Calculated properties

| formula | space group | system | theory | min. optical phonon freq. at Γ (imag. as negative) [1/cm] |
|---|---|---|---|---|
| TaCoNi₂ | P4/mmm | - | HSE06 | 147.5 |
| tetragonal calcium titanium oxide perovskite | - | +1.5% strain applied along the [110] axis | rigid-ion Morse (force field) | -99.48 |